Computed values

At the DFT (r2SCAN) level, La on Ge's site in diamond-cubic Ge (Fd-3m) shows a Bader charge of the La atom (defect charge +1) of 1.48 e, a Bader charge of the La atom (defect charge 0) of 1.49 e and a Bader charge of the La atom (defect charge -1) of 1.49 e.
At the r²SCAN+rVV10 level, a top La atom (originally bonded to 9 F) carrying 2 NH3 on LaF<sub>3</sub> (0001) (1.33 nm² cell) (remark: a state may be metastable) shows a Bader charge of the La atom of 2.36 e, a total Bader charge of the ligands of 0.10 e, an outward displacement of the La atom of 0.17 Å, a length of the La atom's shortest bond to the surface of 2.39 Å and a number of the La atom's remaining bonds to the surface of 8.